LDA predicts that the (100) surface of rutile SnO2 (P42/mnm) (4.8 Å film) has an electron affinity χ of 6.55 eV. Measurements on SnO2 (P42/mnm) find an electron affinity of 4.8 eV. PBEsol+D3(BJ) predicts that a (112̄0) slab of AlGaPSb (P3m1) (thickness t = 8.2 Å) has an electron affinity χ of 3.90 eV. PBE gives the (11-20) surface of InGaNAs (P3m1) (5.6 Å film) an electron affinity χ of 4.56 eV. LDA gives a free-standing 2D crystal of Sn₂ZrSe₆ (C2/m) (2 ML) an electron affinity χ of 5.83 eV. HSE06 gives the (110) surface of galena (PbS) (Fm-3m) (4.2 Å film) an electron affinity χ of 2.85 eV. When PbS (Fm-3m) is measured, the electron affinity is 4.6 eV (300 K). optB88-vdW gives a sheet of WSTe (Cm) (2 layers) (remark: doubtful) an electron affinity χ of 3.36 eV. PBEsol gives the (11-20) surface of MgGeN2 (P3m1) (4.8 Å film) an electron affinity χ of 4.35 eV. LDA predicts that a sheet of Bi2Sb2Se3S3 has an electron affinity χ of 5.55 eV. PBEsol+D3 gives a free-standing 2D crystal of Sn₅MgO₆ (Pmm2) (2 ML) (remark: doubtful) an electron affinity χ of 3.57 eV. r2SCAN gives a (100) slab of Cs₂S₃ (Cmc2₁) (thickness t = 15.1 Å) an electron affinity χ of 2.52 eV. PBEsol predicts that a (101̄0) slab of Al₂InScO₆ (P3̄m1) (thickness t = 11.2 Å) has an electron affinity χ of 3.88 eV. r2SCAN gives a (100) slab of PdCs₂I₆ (I4/mmm) (thickness t = 4.4 Å) an electron affinity χ of 4.85 eV. SCAN predicts that a (101̄0) slab of wurtzite AlAs (thickness t = 10.4 Å) has an electron affinity χ of 3.77 eV. In the lab, AlAs (F-43m) shows an electron affinity of 3.5 eV (approximate value). PBE+D3(BJ) gives a free-standing 2D crystal of CdMgI₄ (C2/m) (4 ML) an electron affinity χ of 3.96 eV. r2SCAN predicts that a (112̄0) slab of InGaAsBi (R3m) (thickness t = 8.8 Å) has an electron affinity χ of 3.82 eV. PBEsol gives a free-standing 2D crystal of 10H-PbI₂ (2 ML) an electron affinity χ of 3.99 eV. PBE+D3(BJ) gives the (0001) surface of α-Ga2O3 (R-3c) (6.8 Å film) an electron affinity χ of 4.21 eV. As measured, Ga2O3 (C2/m) has an electron affinity of 4 eV. HSE06@PBE predicts that the (0001) surface of alpha-quartz SiO2 (P3121) (9.2 Å film) has an electron affinity χ of 4.27 eV. When SiO2 (amorphous) is measured, the electron affinity is 0.9 eV (300 K, approximate). PBEsol gives a (112̄0) slab of Cd₂MgPAs (P3m1) (thickness t = 6.3 Å) an electron affinity χ of 4.84 eV. PBEsol gives the (010) surface of alpha-Bi2O3 (P21/c) (12.1 Å film) an electron affinity χ of 2.98 eV. LDA predicts that a (010) slab of SnGeSi₄ (Imm2) (8.1 Å slab, dangling bonds saturated with H) has an electron affinity χ of 3.82 eV. PBE+SOC predicts that the (100) surface of GeTe (Pnma) (18.0 Å film) has an electron affinity χ of 3.60 eV. As measured, GeTe (R3m) has an electron affinity of 4.2 eV (2e+20 carriers per cm³, from Al-Al2O3-GeTe junction, tunnelling). PW91 predicts that neutral selenium on the tungsten site (Se_W) in a sheet of WSe₂ (36 atoms/cell) has an electron affinity χ of 4.52 eV. r2SCAN gives a (010) slab of Al₂Ga₂InAs₅ (Cm) (thickness t = 4.1 Å) an electron affinity χ of 3.57 eV.